Task: estimate the r2SCAN+rVV10 with HSE06 band edges result for the Sr₄P₂O(101)/rhombohedral alumina(0001) heterointerface.
Answer: valence offset (film less substrate) 2.59 eV and conduction offset (film less substrate) -3.70 eV

Task: estimate the r2SCAN+rVV10 with HSE06 band edges result for the indium antimonide (110)/trigonal silicon nitride (101̄0) heterointerface.
Answer: valence offset (film less substrate) 1.98 eV and conduction offset (film less substrate) -4.08 eV

Q: What does r2SCAN+rVV10 with HSE06 band edges give for the PbTi₃O₇(100)/praseodymium nitride (100) heterointerface (remark: 4f levels left out)?
A: The valence offset (film less substrate) is -2.08 eV and the conduction offset (film less substrate) is 0.783 eV.

Q: What does r2SCAN+rVV10 with HSE06 band edges give for the scandium tantalate (110)/barium stannate (110) heterointerface?
A: The valence offset (film less substrate) is -0.568 eV and the conduction offset (film less substrate) is 2.64 eV.

Q: What does r2SCAN+rVV10 with HSE06 band edges give for the strontium oxide (100)/hexagonal copper(I) iodide (112̄0) heterointerface?
A: The valence offset (film less substrate) is -1.45 eV and the conduction offset (film less substrate) is 0.727 eV.

Task: estimate the r2SCAN+rVV10 with HSE06 band edges result for the indium phosphide (110)/copper gallium diselenide (101) heterointerface.
Answer: valence offset (film less substrate) -0.200 eV and conduction offset (film less substrate) -0.182 eV

Q: What does r2SCAN+rVV10 with HSE06 band edges give for the rubidium fluoride (100)/Sr₃Ti₂O₇(001) heterointerface?
A: The valence offset (film less substrate) is -3.74 eV and the conduction offset (film less substrate) is 0.546 eV.

Task: estimate the r2SCAN+rVV10 with HSE06 band edges result for Pnnm RuSb2(110) on P21/c Ca3WO6(010).
Answer: valence offset (film less substrate) 3.03 eV and conduction offset (film less substrate) -1.07 eV

Task: estimate the r2SCAN+rVV10 with HSE06 band edges result for the magnesium iodide (011̄1)/NaErS₂(101̄4) heterointerface (remark: 4f levels left out).
Answer: valence offset (film less substrate) -0.188 eV and conduction offset (film less substrate) 0.813 eV

Q: What does r2SCAN+rVV10 with HSE06 band edges give for the Ge₂ON₂(010)/iridium trifluoride (101̄1) heterointerface, coincidence cell 2?
A: The valence offset (film less substrate) is -0.388 eV and the conduction offset (film less substrate) is 0.840 eV.

Q: What does r2SCAN+rVV10 with HSE06 band edges give for the hexagonal zinc sulfide (101̄0)/rubidium azide (100) heterointerface?
A: The valence offset (film less substrate) is 0.453 eV and the conduction offset (film less substrate) is -1.66 eV.

Task: estimate the r2SCAN+rVV10 with HSE06 band edges result for the Sr₃P₄(010)/Sr₄P₂O(101) heterointerface.
Answer: valence offset (film less substrate) -0.157 eV and conduction offset (film less substrate) -0.562 eV

Q: What does r2SCAN+rVV10 with HSE06 band edges give for the GeAsSe(001)/4H silicon carbide (112̄0) heterointerface?
A: The valence offset (film less substrate) is -0.101 eV and the conduction offset (film less substrate) is -0.965 eV.

Q: What does r2SCAN+rVV10 with HSE06 band edges give for Fm-3m SrSe(100) on P63/mmc BN(0001)?
A: The valence offset (film less substrate) is 2.07 eV and the conduction offset (film less substrate) is -0.503 eV.

Q: What does r2SCAN+rVV10 with HSE06 band edges give for the ScAuSn(110)/InGaP₂(112) [zincblende (110)] heterointerface?
A: The valence offset (film less substrate) is 1.11 eV and the conduction offset (film less substrate) is -0.513 eV.

Task: estimate the r2SCAN+rVV10 with HSE06 band edges result for the potassium iodide (110)/KSmS₂(0001) heterointerface, coincidence cell 3 (remark: 4f levels left out).
Answer: valence offset (film less substrate) -0.772 eV and conduction offset (film less substrate) 0.848 eV

Q: What does r2SCAN+rVV10 with HSE06 band edges give for I-4 ZnIn2Te4(100) on Pa-3 RuSe2(100)?
A: The valence offset (film less substrate) is 0.499 eV and the conduction offset (film less substrate) is 0.719 eV.

Task: estimate the r2SCAN+rVV10 with HSE06 band edges result for Pnma YAlO3(100) on Fd-3m La2Zr2O7(110), fit 2.
Answer: valence offset (film less substrate) -0.916 eV and conduction offset (film less substrate) 0.893 eV

Task: estimate the r2SCAN+rVV10 with HSE06 band edges result for the Ca₃PN(100)/silica(001) [I4̄2d] heterointerface.
Answer: valence offset (film less substrate) 5.07 eV and conduction offset (film less substrate) -1.14 eV

Q: What does r2SCAN+rVV10 with HSE06 band edges give for Pa-3 SrN2O6(110) on Pnma NaMgF3(001), fit 3?
A: The valence offset (film less substrate) is 1.31 eV and the conduction offset (film less substrate) is -2.52 eV.

Task: estimate the r2SCAN+rVV10 with HSE06 band edges result for the K₂HgO₂(110)/tantalum(V) nitride (001) heterointerface.
Answer: valence offset (film less substrate) -1.80 eV and conduction offset (film less substrate) -0.750 eV

Task: estimate the r2SCAN+rVV10 with HSE06 band edges result for the copper gallium oxide (011̄2)/strontium hydride chloride (001) heterointerface.
Answer: valence offset (film less substrate) 1.05 eV and conduction offset (film less substrate) -1.55 eV

Q: What does r2SCAN+rVV10 with HSE06 band edges give for the cadmium telluride (110)/Na₃OCl(100) heterointerface?
A: The valence offset (film less substrate) is 1.26 eV and the conduction offset (film less substrate) is -1.11 eV.

Q: What does r2SCAN+rVV10 with HSE06 band edges give for F-43m LiAlGe(100) on C2/m Ga2O3(100), fit 2?
A: The valence offset (film less substrate) is 4.13 eV and the conduction offset (film less substrate) is 0.289 eV.